Simulation summary

* Pn-3m SiC2N4(100), distorted by relaxation, on phosphorene: r2SCAN+rVV10 (remark: this method missed its lab check) optical dielectric constant of the film along the surface normal 2.43
* cubic C(100)/hexagonal MoN(101̄0): r2SCAN+rVV10 (remark: this method missed its lab check) optical dielectric constant of the film along the surface normal 5.81
* trigonal Si₃N₄(101̄0)/cubic FeCo(110): r2SCAN+rVV10 (remark: this method missed its lab check) optical dielectric constant of the film along the surface normal 4.07
* tetragonal TeO₂(110)/cubic Fe(110): r2SCAN+rVV10 (remark: this method missed its lab check) optical dielectric constant of the film along the surface normal 5.03
* rhombohedral YOF(011̄2)/hexagonal Ti(0001): r2SCAN+rVV10 (remark: this method missed its lab check) optical dielectric constant of the film along the surface normal 3.32
* I41/amd TiO2(112) on monolayer WS2: r2SCAN+rVV10 (remark: carriers leaked into the film; this method missed its lab check) optical dielectric constant of the film along the surface normal 5.97
* Fm-3m BaF2(111) on Fm-3m TiC(100): r2SCAN+rVV10 (remark: this method missed its lab check) optical dielectric constant of the film along the surface normal 2.30
* trigonal GeO₂(101̄0)/α-Ta(110): r2SCAN+rVV10 (remark: this method missed its lab check) optical dielectric constant of the film along the surface normal 3.04